(0001) surface of β-Si3N4 bearing 6.0 NH2 and 6.0 NH per square nanometer, band of the N-H stretch of hydrogen-bonded NH2 bonded to Hf and Si (the lower in wavenumber of 2 such; one mode per cell) at the reacting site before the step N-H* + N-Hf(NH2)3* → (N)2Hf(NH2)2* + NH3 (earlier: HfCl4 binds at N-H and loses Cl as HCl, then NH3 replaces the grafted group's Cl with NH2, releasing HCl (three times)), cell area 1.5 nm²; r2SCAN+rVV10 (remark: such values missed their lab check in r2SCAN+rVV10; rough for a hydrogen-bonded group); Morse-corrected vibrational frequency 3082 cm^-1
m-ZrO2 (-111) slab in vacuum (P21/c, 6 cation layers), with 2 H2O taken up on each face, doped with 1 Al for Zr and 1 interstitial H per 44 Å² cell, dopants in the middle layers; r2SCAN on r2SCAN+rVV10 geometries (remark: not checked against measurements; sensitive to the arrangement of H); doping-induced change in vacuum-level offset (absolute value) 0.25 eV
charge-compensated Ga-doped Hf0.75Zr0.25O2, space group Pbcn (No. 60), 6.25% cation-site doping, 1.56% of O sites vacant, fully relaxed, single Hf23Zr7Ga2O63 SQS; DFT (PBEsol) (remark: not checked against measurements); shortest cell edge in the pseudocubic setting 4.925 angstrom; intermediate axis length of the pseudocubic unit cell 5.174 angstrom; long-axis lattice parameter of the pseudocubic cell 5.657 angstrom
C2H5 abstraction from adsorbed Al(C2H5)2(Cp), giving Al(C2H5)(Cp)* + C2H5*, on Al/Ru-terminated RuAl(110); r2SCAN+rVV10//rev-vdW-DF2 (remark: the same calculation in rev-vdW-DF2 missed its lab check; the slab's lower magnetic state isn't used); E_TS relative to the gas-phase reactant -3.43 eV